Calculated properties

1. bare Cu(111) versus methylated amorphous SiO2 (a model of SiOCH), with 2.8 Si-CH3 and 1.4 OH per nm², initial uptake of bis(ethylcyclopentadienyl)ruthenium after the inhibitor 2,2,6,6-tetramethyl-3,5-heptanedione (enol) (100 Pa; a layer with a one-molecule gap in each cell wherever it stays), precursor at 10 Pa: transition-state theory on optB88-vdW//r2SCAN+rVV10 (no better than guessing on published processes) (remark: r2SCAN+rVV10 missed its lab check on sticking probabilities; first steps on ideal surfaces, not a film's selectivity; one patch of a glass that a learned potential made; the limits are for a further step that takes 1 s or no time; the slab may have a lower form; this approach missed its lab check on selectivity; uptake on Cu(111) may be too high; uptake on SiOCH may be too high) lower limit of log10 of the uptake rate on Cu(111) over that on SiOCH (150 °C) 6.7, lower limit of log10 of the uptake rate on Cu(111) over that on SiOCH (350 °C) 7.6, upper limit of log10 of the uptake rate on Cu(111) over that on SiOCH (150 °C) 18.1, upper limit of log10 of the uptake rate on Cu(111) over that on SiOCH (350 °C) 10.4